Compound, Space group, System, Functional, Remark, Result, experiment
CdSe, "Pmmn, No. 59", "(100) facet, 6.5 Å thin film", HISS, -, calculated energy band gap 2.6 eV, CdSe (phase not stated): band gap 1.7 eV (n-type electrode)
CoPSe, "Pca21, No. 29", -, MACE-MPA-0 (machine-learned potential), -, incompressibility 148 GPa, -
InPt2Ti2, "P4/mbm, No. 127", "(100) facet, 11.0 Å thin film", DFT (r2SCAN), -, electron work function 4.1 eV, -
RuSe2, C2/m, "sheet, 3 layers", HSE06+D3, -, calculated Eg (direct) 1.080 eV, -
akimotoite (MgSiO3), R-3, "Rh substituting for Mg, 1 in 14", BLYP, "doubtful: differences from other cells or methods may come from unequal k-meshes, smearings or other settings", largest local magnetic moment (spin contribution) 0.732 μB, -
BaBiK, "P63/mmc, No. 194", "(11-20) facet, 12.1 Å thin film", HSE12s, -, calculated Eg (direct) 0.249 eV, -
Co3Si, "P63/mmc, No. 194", "Si-site Ge (Ge_Si), 1 in every 6 substituted", hybrid DFT (HSE06), -, average DOS within approximately ±0.4 eV of the Fermi level 0.498 states/eV per atom, -
GaO6Ti3, "R3, No. 146", -, DFT (r2SCAN), doubtful: two programs disagree under PBEsol, net magnetization 0.3 μB/atom, -
CaGeO3, "C2/c, No. 15", "(001) facet, 5.4 Å thin film", MS0, -, conduction band minimum below the vacuum level 2.4 eV, -
Nb2SSe3, "P-6m2, No. 187", "neutral S-on-Se antisite (S_Se) (site 3 of 3), 36-atom cell, chemical potentials of the pure elements", r²SCAN+D3(BJ), -, energy of formation -0.5 eV, -
As2EuRu2, -, "thin (101)-oriented layer, around 8 Å in thickness", DFT (r2SCAN), -, net magnetization 1.5 μB/atom, -
Al4N5Sc, "I-4m2, No. 119", "neutral Al vacancy defect (Vac_Al) (site 1 of 2), 50-atom cell, chemical potentials of the pure elements", DFT (PBEsol), -, energy of formation 9.3 eV, -